Calculations on amorphous In₂O₃-SiO₂-SnO₂-Ga₂O₃ (34 mol% In₂O₃, 26.4 mol% SnO₂ and 4.9 mol% Ga₂O₃, balance SiO₂) with r2SCAN+rVV10 (remark: a learned potential made the glass) yield a gravimetric density of 5.594 g/cm3, a Young's modulus of elasticity of 98.1 GPa, an average cation coordination number of 5.18, an average bond distance of 2.015 angstrom and a formation energy of -2.10 eV/atom.
Calculations on amorphous Ta₂O₅-SiO₂-HfO₂ (31.1 mol% SiO₂ and 20.7 mol% HfO₂, balance Ta₂O₅) with DFT-r2SCAN (remark: a learned potential made the glass) yield an εs of 13.8.
Calculations on amorphous La₂O₃-HfO₂-Ta₂O₅ (31.9 mol% La₂O₃ and 6.9 mol% Ta₂O₅, balance HfO₂) with r2SCAN with HSE06's shift (remark: a learned potential made the glass) yield a computed Tauc gap energy ET of 5.25 eV and a refractive index at a wavelength of 633 nm of 2.075.
Calculations on amorphous Al₀.₆₅Zr₀.₂₇Hf₀.₀₈O₀.₆₇N₀.₆₇ with r2SCAN+rVV10 (remark: a learned potential made the glass) yield a gravimetric density of 4.579 g/cm3, a Young's modulus of elasticity of 175 GPa, an average cation coordination number of 4.79, an average bond distance of 1.985 angstrom and a formation energy of -2.36 eV/atom.
Calculations on amorphous Hf₀.₉₁La₀.₀₉O₁.₃₅N₀.₄ with r2SCAN with HSE06's shift (remark: a learned potential made the glass) yield a computed Tauc gap energy ET of 3.80 eV and a refractive index at a wavelength of 633 nm of 2.274.
With r2SCAN with HSE06's shift, we obtain for amorphous Ta₂O₅-doped HfO₂ (19.8 mol% Ta₂O₅) (remark: a learned potential made the glass) a computed Tauc gap energy ET of 4.86 eV and a refractive index at a wavelength of 633 nm of 2.114.
With r2SCAN with HSE06's shift, we obtain for amorphous Al57Si24Hf19 oxide (remark: a learned potential made the glass) a computed Tauc gap energy ET of 6.05 eV and a refractive index at a wavelength of 633 nm of 1.718.
Calculations on amorphous Ge50Se35Te15 with r2SCAN with HSE06's shift (remark: a learned potential made the glass) yield a refractive index at a wavelength of 1550 nm of 3.984.
With r2SCAN with HSE06's shift, we obtain for amorphous Hf64Si10Zr9Te17 oxide (remark: a learned potential made the glass) a computed Tauc gap energy ET of 4.43 eV and a refractive index at a wavelength of 633 nm of 2.045.
With DFT-r2SCAN, we obtain for amorphous La₂O₃-doped HfO₂ (7 mol% La₂O₃) (remark: a learned potential made the glass) an εs of 20.6.
Calculations on amorphous SiO₂-MgO-Al₂O₃ (39.3 mol% MgO and 15.6 mol% Al₂O₃, balance SiO₂) with DFT-r2SCAN (remark: a learned potential made the glass) yield an εs of 7.58.
With DFT-r2SCAN, we obtain for amorphous Mo₄₇N₃₃W₂₀ (remark: a learned potential made the glass) a gravimetric density of 11.10 g/cm3, a mean coordination number (MCN) of 9.89, an average bond distance of 2.634 angstrom and a formation energy of -0.0564 eV/atom.